DFT results

[HSE06-D3(BJ) on r2SCAN+rVV10 geometries] one Xe atom on free-standing pristine hexagonal bilayer SiO2, at the transition state for passing through: calculated gap between the filled and empty levels at Γ (in a periodic sheet of 84 atoms) = 6.58 eV
[HSE06-D3(BJ) on r2SCAN+rVV10 geometries] free-standing pristine monolayer InSe, in a periodic sheet of 64 atoms: calculated gap between the filled and empty levels at Γ = 2.51 eV
[HSE06-D3(BJ) on r2SCAN+rVV10 geometries] one HF molecule on free-standing monolayer 1H-MoS2 with one S vacancy in the upper face, in its physisorption well on the upper side: calculated gap between the filled and empty levels at Γ (in a periodic sheet of 80 atoms) = 1.72 eV
[HSE06-D3(BJ) on r2SCAN+rVV10 geometries] pristine freestanding hexagonal SiO2 bilayer with one NH3 molecule on it, in its well within the opening: calculated gap between the filled and empty levels at Γ (in a periodic sheet of 84 atoms) = 6.65 eV
[HSE06-D3(BJ) on r2SCAN+rVV10 geometries] one O2 molecule on free-standing monolayer 1H-WSe2 with two Se vacancies, one in each face and as close as they can be, dissociated and chemisorbed (remark: one such state, which may not be the lowest): calculated gap between the filled and empty levels at Γ (in a periodic sheet of 79 atoms) = 1.99 eV
[HSE06-D3(BJ) on r2SCAN+rVV10 geometries] one He atom on free-standing monolayer h-BN with a four-atom hole (one N and its three neighbours) whose 6 rim atoms each carry one H, at the physisorption minimum: calculated gap between the filled and empty levels at Γ (in a periodic sheet of 74 atoms) = 5.57 eV
[HSE06-D3(BJ) on r2SCAN+rVV10 geometries] one N atom on free-standing monolayer h-BN with a single B vacancy, at the transition state for passing through (remark: changing places with one of the sheet's atoms may be far easier): calculated gap between the filled and empty levels at Γ (in a periodic sheet of 71 atoms) = 3.10 eV
[HSE06-D3(BJ) on r2SCAN+rVV10 geometries] free-standing monolayer 1H-WS2 with two S vacancies, one in each face and as close as they can be, in a periodic sheet of 79 atoms: calculated gap between the filled and empty levels at Γ = 1.82 eV
[HSE06-D3(BJ) on r2SCAN+rVV10 geometries] one N2 molecule on free-standing monolayer h-BN with a ten-atom hole (two fused rings) whose 8 rim atoms each carry one H, the relaxed defect's two sides differ, and one is called the upper, in its physisorption well on the way out below: calculated gap between the filled and empty levels at Γ (in a periodic sheet of 94 atoms) = 5.21 eV
[HSE06-D3(BJ) on r2SCAN+rVV10 geometries] single He atom on a freestanding 1H-MoS2 monolayer with one S vacancy in the top surface, in its physisorption well on the upper side: calculated gap between the filled and empty levels at Γ (in a periodic sheet of 80 atoms) = 1.72 eV
[HSE06-D3(BJ) on r2SCAN+rVV10 geometries] one B atom on defective freestanding ML h-BN (single V_N), the relaxed defect's two sides differ, and one is called the upper, where it lands from above: calculated gap between the filled and empty levels at Γ (in a periodic sheet of 71 atoms) = 2.84 eV
[HSE06-D3(BJ) on r2SCAN+rVV10 geometries] single argon atom on a pristine suspended single-layer 1H-WS2 membrane, at the penetration transition state: calculated gap between the filled and empty levels at Γ (in a periodic sheet of 81 atoms) = 1.05 eV
[HSE06-D3(BJ) on r2SCAN+rVV10 geometries] single Se atom on a freestanding 1H-WS2 monolayer with one S vacancy in the top surface, where it lands from above: calculated gap between the filled and empty levels at Γ (in a periodic sheet of 80 atoms) = 2.33 eV
[HSE06-D3(BJ) on r2SCAN+rVV10 geometries] one Kr atom on free-standing monolayer h-BN with a six-atom hole (one ring) whose 6 rim atoms each carry one H, at the penetration transition state: calculated gap between the filled and empty levels at Γ (in a periodic sheet of 72 atoms) = 5.61 eV